First-principles data

crystal  space group  theory  remark  result
Ge2S3F2  C2/c  r2SCAN+rVV10  -  volume per atom 20.7 Å³/atom
RhSr2Se3F  P4/mmm  r²SCAN  -  D_calc 4.74 g/cc; energy relative to competing phases 351 meV per atom; cohesive energy Ec 4.26 eV atom⁻¹; N(EF) 0.31 per eV per atom
WCoBO6  P4/nnc  r2SCAN+U  -  D_calc 5.17 g/cc; energy relative to competing phases 208 meV per atom
Al3Pt2V  P2_12_12_1  r²SCAN  -  volume per atom 14.9 Å³/atom
CoMnO2  Pna21  r2SCAN+U  -  modulus of rigidity (G) 30 GPa; elastic modulus 83 GPa
Fe3CrAs3  C2/m  r2SCAN+rVV10  the magnetic order is undecided  maximum on-site magnetic moment 2.96 μB; magnetisation μ0M 0.26 T; absolute spin polarisation at the Fermi level 9 %; energy by which FM order is favored over the best competing order -62 meV per magnetic atom
TiGe2O6  P4_2/mnm  HSE  -  B (HSE06) 249 GPa; elastic shear modulus μ at the HSE06 level 141 GPa; elastic modulus E at the HSE06 level 356 GPa
CoY  I4_1/amd  r²SCAN  -  volume per atom 21.0 Å³/atom